Calculated properties

HSE06 with independent particles, at long wavelengths predicts that SrSmCoO4 (space group I4mm) has a static birefringence Δn (HSE06, IPA) of 0.065 and a static refractive index (HSE06, independent-particle approximation) of 2.12.
r2SCAN gives AlCrO3 (space group R-3) a compression modulus of 245 GPa.
anisotropic Eliashberg theory in r2SCAN gives La4P2Cl3 (space group P-3m1) an anisotropic Eliashberg Tc (r2SCAN, with any spin-orbit correction) of 1.2 K.
HSE06 predicts that orthorhombic zinc tin nitride (space group Pna21) has a calculated energy band gap of 1.34 eV.
perturbation theory (r2SCAN) predicts that wurtzite-stannite CZGeS has an AMSET input high-frequency relative permittivity of 7.7.
r2SCAN gives Bi2MgMnO6 (space group P21/c) a mean atomic volume of 11.6 Å³ per atom.
r2SCAN predicts that AgMg2F5 (space group Cmcm) has a crystallographic density Dx of 4.22 g cm⁻³, a signed distance to the hull of all other phases (positive above) of 51 meV atom⁻¹ and a cohesive energy (E_coh) of 4.46 eV atom⁻¹.
r2SCAN gives MoAl4 (space group Cm) a mean atomic volume of 15.8 Å³ per atom.
r2SCAN, intrinsic part, bands filled at 300 K gives YHf2N3 (space group P-3m1) a σSH (r2SCAN, spin ∥ spin current) of 104 ħ/e S/cm and a spin Hall conductivity σSH from the r2SCAN meta-GGA of 34 ħ/e S/cm.
r2SCAN gives XA-type Fe2CoSi a modulus of rigidity of 112 GPa and a modulus of elasticity of 287 GPa.
HSE06 predicts that Sc3Ga5O12 (space group Ia-3d) has an E_f of -2.57 eV atom⁻¹.
r2SCAN with the gap of HSE06, with independent particles predicts that Ni3AlO6 (space group P21/m) has an Im(ñ) of the film at 365 nm of 0.56 and an optical constant n of the film at a wavelength of 365 nm of 2.93.